DFT results

Calculations on Ru(CH2C(CH)CH2)(C6H6) adsorbed on Ru(0001) precovered with 12.6 O per nm² (in-plane cell area 1.59 nm²) with rev-vdW-DF2 yield a nearest-neighbor distance from adsorbate Ru to surface Ru of 2.66 Å, a minimum adsorbate–surface C–Ru distance of 2.14 Å, a maximum Ru–C bond distance in the adsorbate of 2.28 Å and a longest C-C bond length in the adsorbate of 1.46 Å.